Calculated properties

Crystal, Symmetry, Theory, Result
tetragonal C2H10Cl2N2Pt, P4/mnc, r2SCAN+rVV10, "ab-plane hole mass 21 m_e; m*h,∥c 0.20 m_e"
monoclinic CsN3S2O4, P2_1/c, DFT-r2SCAN, bulk modulus B0 12 GPa
orthorhombic CaRh, Cmcm, DFT-r2SCAN, ⟨V_Bader⟩(Ca) 13.9 Å3; ⟨V_Bader⟩(Rh) 27.2 Å3
rhombohedral LiPd2S3, R-3m, r2SCAN+rVV10, "density-of-states mass of conduction electrons 0.70 m_e; effective density of states in the conduction band at room temperature 1.5e+19 cm^-3; energy distance from the lowest conduction band to the next 0.26 eV; hole mass 0.97 m_e; m*_DOS,h 2.9 m_e; NV (300 K) 1.2e+20 cm^-3"